{"formula": "diamond cubic Si", "sg": "Fd-3m", "case": "Au on Si's site next to interstitial Li, net spin 2 μB at charge 0 and 1 μB at charge -1", "xc": "HISS", "remark": "the spin is unsure; such values missed their lab check", "reorganisation energy λ for q = 0, starting at the q = -1 equilibrium geometry [eV]": 0.12, "Huang-Rhys parameter for charge state 0, from the relaxed geometry of charge state -1": 6.9, "effective harmonic phonon energy of the q = 0 potential energy curve in the 0/-1 configuration coordinate diagram [meV]": 18, "reorganisation energy λ for q = -1, starting at the q = 0 equilibrium geometry [eV]": 0.12, "Huang-Rhys parameter for charge state -1, from the relaxed geometry of charge state 0": 6.7, "effective harmonic phonon energy of the q = -1 potential energy curve in the 0/-1 configuration coordinate diagram [meV]": 18}
{"formula": "3C-silicon carbide", "sg": "F-43m", "case": "substitutional zinc on the silicon site (ZnSi), total magnetic moment 3 μB for q = +1 and 2 μB for q = 0", "xc": "HISS", "remark": "such values missed their lab check", "reorganisation energy λ for q = +1, starting at the q = 0 equilibrium geometry [eV]": 0.40, "Huang-Rhys parameter for charge state +1, from the relaxed geometry of charge state 0": 8.1, "effective harmonic phonon energy of the q = +1 potential energy curve in the +1/0 configuration coordinate diagram [meV]": 42, "reorganisation energy λ for q = 0, starting at the q = +1 equilibrium geometry [eV]": 0.42, "Huang-Rhys parameter for charge state 0, from the relaxed geometry of charge state +1": 8.0, "effective harmonic phonon energy of the q = 0 potential energy curve in the +1/0 configuration coordinate diagram [meV]": 46}
{"formula": "cubic boron nitride", "case": "substitutional iron on the boron site (FeB), net spin moment: 0 μB for charge +1, 1 μB for charge 0, metastable defect configuration for charge 0", "xc": "HISS", "remark": "a lower electronic state was found; such values missed their lab check", "reorganisation energy λ for q = +1, starting at the q = 0 equilibrium geometry [eV]": 0.64, "Huang-Rhys parameter for charge state +1, from the relaxed geometry of charge state 0": 7.6, "effective harmonic phonon energy of the q = +1 potential energy curve in the +1/0 configuration coordinate diagram [meV]": 72, "reorganisation energy λ for q = 0, starting at the q = +1 equilibrium geometry [eV]": 0.66, "Huang-Rhys parameter for charge state 0, from the relaxed geometry of charge state +1": 7.7, "effective harmonic phonon energy of the q = 0 potential energy curve in the +1/0 configuration coordinate diagram [meV]": 75}
{"formula": "gallium nitride (GaN)", "case": "defect pair of substitutional manganese on the gallium site and substitutional tin on the gallium site (MnGa–SnGa), total magnetic moment 4 μB for q = +1 and 5 μB for q = 0", "xc": "HSE06 hybrid DFT", "remark": "such values missed their lab check", "reorganisation energy λ for q = +1, starting at the q = 0 equilibrium geometry [eV]": 0.65, "Huang-Rhys parameter for charge state +1, from the relaxed geometry of charge state 0": 12, "effective harmonic phonon energy of the q = +1 potential energy curve in the +1/0 configuration coordinate diagram [meV]": 48, "reorganisation energy λ for q = 0, starting at the q = +1 equilibrium geometry [eV]": 0.73, "Huang-Rhys parameter for charge state 0, from the relaxed geometry of charge state +1": 14, "effective harmonic phonon energy of the q = 0 potential energy curve in the +1/0 configuration coordinate diagram [meV]": 48}